The (0001) surface plane of CrSi2-type tantalum digermanide (9.1 Å thick) was studied in PBE, where its work function equals 4.36 eV. The (111) surface plane of fluorite-type nickel disilicide (9.4 Å thick) was studied in r²SCAN, where its work function equals 4.63 eV. In the lab, NiSi2 (Fm-3m) shows a work function of 5.03 eV. Within vdW-DF2, the (0001) surface of Co2Ni (space group P-3m1) (6.0 Å film) is found to have a work function of 5.08 eV. The (0001) surface plane of Zr₃CN (space group R3̄, rhombohedral) (10.5 Å thick) was studied in PBEsol, where its work function equals 4.63 eV. Within PBEsol+D3, the (010) surface of MgCd3S4 (space group P21/m) (9.5 Å film) is found to have a work function of 4.91 eV. Within PBEsol, a (001) film of NiH (about 11 Å thick) is found to have a work function of 4.93 eV. Within vdW-DF, the (100) surface plane of TaVO₄ (space group Cmmm, orthorhombic) (9.8 Å thick) is found to have a work function of 4.15 eV. Within PBEsol, a (100) film of MgPb (about 11 Å thick (on the ordered crystal's own axes)) is found to have a work function of 3.82 eV. Within RPBE, the (111) surface of K (space group Im-3m) (16.6 Å film) is found to have a work function of 2.08 eV. In experiments on K (Im-3m), the work function is 2.3 eV (approximate). A sheet of CoSBr (space group Pmmn, orthorhombic) (thickness of 2 layers) was studied in rev-vdW-DF2, where its work function equals 5.89 eV. The (001) surface plane of palladium (11.6 Å thick) was studied in r2SCAN+SOC, where its work function equals 5.08 eV. In experiments on Pd (Fm-3m), the work function is 5.12 eV (given as chemical potential of solid metal). The (010) surface plane of InAl₅ (space group C2/m, monoclinic) (4.5 Å thick) was studied in PBE, where its work function equals 4.32 eV. Within PBEsol, Bi substituting for Se (next to 1 Sn and 2 Ti) in a sheet of TiSnSe4 (12.5% Bi) (remark: doubtful) is found to have a work function of 5.17 eV. Within LDA, a sheet of VPt₃Se₈ (space group P3̄m1, trigonal) (1 monolayer) is found to have a work function of 5.50 eV. Within RPBE, a (001) film of iron monoboride (about 7 Å thick, with phosphorus in place of the outermost boron) is found to have a work function of 4.77 eV. Within PBE, a (111) film of Mo (about 10 Å thick, with W for the outermost Mo) is found to have a work function of 4.18 eV.